Compound & Space group & System & Method & Site spin magnetisation (Voronoi-cell integration) [electrons] \\
\hline
monoclinic HfO2 & P21/c & Sr on Hf's site next to Zr on Hf's site, charge -1, spin 1/2, about C1 symmetry, nucleus: Hf with 7 O at 2.03 to 2.28 Å, 3.89 Å from the atom with the most spin & PBEsol on HSE06 geometries & 0.008 \\